Simulation summary

compound	symmetry	system	method	result
Ta7B4C4	Immm, orthorhombic	(001) surface	RPBE	ΔE_H (RPBE) 0.09 eV
Fe2TiO5	C2/c	(10-1) surface	RPBE	ΔE_H (RPBE) -0.57 eV
Ti	Fm-3m	(100) surface	RPBE	ΔE_H (RPBE) -0.72 eV; ΔE_S (RPBE) -3.57 eV; DFT-RPBE ΔΔE_ads(H − S) 2.85 eV
Ti5TaN6	C2/m, monoclinic	-	RPBE	ΔE_H (RPBE) -0.29 eV; DFT-RPBE OH adsorption energy -1.184 eV; RPBE-calculated ΔE_ads(H) − ΔE_ads(OH) 0.89 eV
TmNiGa4	Cmcm, orthorhombic	(112) surface	RPBE	ΔE_H (RPBE) -0.33 eV
Zr2Ni2Cu	Immm, orthorhombic	(112) surface	RPBE	ΔE_H (RPBE) -0.70 eV; DFT-RPBE CO adsorption energy -1.601 eV; RPBE-calculated ΔE_ads(H) − ΔE_ads(CO) 0.90 eV
WRu3In2	Cmmm, orthorhombic	(010) surface	RPBE	ΔE_H (RPBE) -0.16 eV; DFT-RPBE CO adsorption energy -1.552 eV; RPBE-calculated ΔE_ads(H) − ΔE_ads(CO) 1.40 eV
Mg2Rh3In	Cmmm, orthorhombic	(010) surface, slab: large	RPBE	ΔE_H (RPBE) -0.81 eV; DFT-RPBE CO adsorption energy -2.16 eV; RPBE-calculated ΔE_ads(H) − ΔE_ads(CO) 1.35 eV